DFT results

* YInGe2 (P4/mmm, tetragonal): r2SCAN meta-GGA heat of formation -0.4 eV per atom
* ordered ScGa1.5Al0.5 (P63/mmc, hexagonal): r2SCAN meta-GGA heat of formation -0.6 eV per atom
* Y3MnO6 (Cmc21, orthorhombic): r2SCAN+U heat of formation -3.4 eV per atom
* C2H7MnO8P (P21/c, monoclinic): r2SCAN+U+rVV10 heat of formation -1.3 eV per atom